Simulation summary

DFT-HSE06 run on an O vacancy near the interface of amorphous HfO2 on amorphous In2O3, 3.7 Å into the amorphous In2O3 from interface 1, at a site bonded to 3 In (remark: one site in one model; this method missed its lab check) finished: isotropic hyperfine coupling constant A_iso of the 115In nucleus with the most spin density, charge state +1 = 5107.3 MHz
DFT-HSE06 run on In_P point defect near the interface of a coherent In0.5Ga0.5As epilayer on InP(001), 5.2 Å into the InP from interface 1, at a site bonded to 4 In (remark: one site in one model; this method missed its lab check) finished: isotropic hyperfine coupling constant A_iso of the 115In nucleus with the most spin density, charge state -1 = -94.6 MHz